First-principles data

## BaAg2SiSe2S2 (No. 5)
r2SCAN+rVV10 and r2SCAN results
elastic stiffness constant C11: 60.0 GPa
elastic stiffness constant C12: 38.2 GPa
elastic stiffness constant C13: 24.5 GPa
elastic stiffness constant C22: 104 GPa
elastic stiffness constant C23: 46.2 GPa
elastic stiffness constant C33: 62.6 GPa